Calculated properties

r2SCAN predicts that AgInSn [Ima2] has a heat of formation of 0.05 eV atom⁻¹.